formula, system, method, remark, result
"hydroxylated monoclinic HfO2(001), with 7.6 bridging OH per nm²", "band of the bend of OH bonded to two Hf (the 3rd highest in wavenumber of 3 such; 4 modes per cell), 1.1 nm² cell", PBEsol, "not checked against measurements; less sure, as it couples to atoms that were held; rough, from few k-points", in-plane IR intensity per cell (x + y) 1900 km/mol
the reaction SiH2I2* → SiHI2* + H* on Si-terminated PtSi(011) (axes b < a < c) precovered with 10.1 F per nm², 1.58 nm² cell, optB88-vdW//rev-vdW-DF2, "the same calculation in rev-vdW-DF2 missed its lab check on clean surfaces' barriers; the surface itself rearranges; the layer rearranges into a lower form than its reference; an adsorbed state may be short-lived; it may split as it lands; the layer has a lower arrangement that the search missed; counts from the reactant's rearranged layer; the top may be too high, as its layer is in a higher form than the reactant's; may include a further rebuilding of the surface", transition-state energy relative to the adsorbed reactant 0.33 eV